DFT results

NbCo<sub>2</sub>Ti in No. 225 by SevenNet-0 (machine-learned potential) => average volume per atom 13.9 A^3/atom
CaAg3Ga in I4mm by PBEsol => lowest optical-branch frequency at the BZ center (negative for an imaginary mode) 85.71 1/cm
LiYTe<sub>2</sub> in No. 164 by MACE-MPA-0 (machine-learned potential) => ΔE<sub>f</sub> -1.33 eV atom⁻¹
TaW<sub>4</sub>Ru in No. 35 by WC => DOS near E<sub>F</sub> (about ±0.2 eV) 0.827 states/eV per atom